Computed values

Calculations on the reaction [C6H6N]* + ZrCl4 → Cl* + [C6H6N]ZrCl3 at a full inhibitor layer of aniline (bound by aniline + OH* → C6H6N* + H2O; 4.2 per nm²) on amorphous HfO2 with 6.7 OH per nm² (1.19 nm² cell, gas at 10 Pa) with transition-state theory on HSE06-D3(BJ)//r²SCAN+rVV10 (remark: not checked against measurements; one patch of a glass that a learned potential made; with estimated vibrations) yield a log10 of the net rate per site in s⁻¹, ignoring competing reactions (150 °C) of -8.9, a log10 of the net rate per site in s⁻¹, ignoring competing reactions (250 °C) of -7.4 and a log10 of the net rate per site in s⁻¹, ignoring competing reactions (350 °C) of -6.4.